compound	symmetry	theory	remark	net magnetic moment [μB per atom]
Pd3Cu	#139	OFR2	-	0.00
Y3Cu9Al2	Immm	r2SCAN+rVV10	-	0.00
Ag2Pt3IrSe8	#166	r2SCAN+rVV10	-	0.00
CrNbTe5	#11	r2SCAN+rVV10	-	0.00
Cu2GeSe4	#121	r²SCAN	-	0.00
Sc2PdIn	#225	r²SCAN	-	0.00
Bi8Ge7RuTe20	#8	r2SCAN+rVV10	-	0.00
Ti5Al2Sn	#139	r²SCAN	the magnetic order is undecided	0.00